DFT results

Li$_{2}$InSbSe$_{4}$ in I-4m2, #119 by PET-MAD-S 1.6 (machine-learned potential) => E$_{f}$ -0.82 eV/atom
Cd$_{3}$SSe$_{2}$ in Cc, #9 by SCAN+rVV10 (remark: doubtful: it includes the strain energy of another functional's geometry) => E$_{f}$ -0.70 eV/atom
Y$_{2}$FeAl$_{4}$Ga$_{2}$ in I4/mmm, #139 by DFT (r2SCAN) (remark: doubtful) => E$_{f}$ -0.47 eV/atom
Ca$_{2}$MnBr$_{6}$ in C2/m, #12 by SCAN (remark: doubtful: it includes the strain energy of another functional's geometry) => E$_{f}$ -2.04 eV/atom
BaMgAuZn in R3m by hybrid DFT (HSE06) (remark: doubtful: it includes the strain energy of another functional's geometry) => E$_{f}$ -0.43 eV/atom
HfTaSi in P4/mbm by r²SCAN+SOC => E$_{f}$ -0.70 eV/atom
Y$_{3}$GaSe$_{2}$ in Immm, #71 by r²SCAN+rVV10 (remark: doubtful: it includes the strain energy of another functional's geometry) => E$_{f}$ -1.69 eV/atom
Ca$_{2}$Pd$_{6}$Sn in P-3m1, #164 by TM (remark: doubtful: it includes the strain energy of another functional's geometry) => E$_{f}$ -0.51 eV/atom